{"formula": "amorphous SiO2 with 4.1 OH/nm²", "case": "band of the symmetric C-H stretch of CH3 bonded to Si (2 modes per cell) at the reacting site after the step O-H* + SiMe3(NC4H8) → O-SiMe2(NC4H8)* + CH4, A_cell = 1.5 nm²", "xc": "r2SCAN+rVV10", "remark": "not checked against measurements; one small patch, and a learned potential made the glass; the product may have lower forms", "absolute IR intensity A per cell (E-field perpendicular to the surface) [km/mol]": 0.9}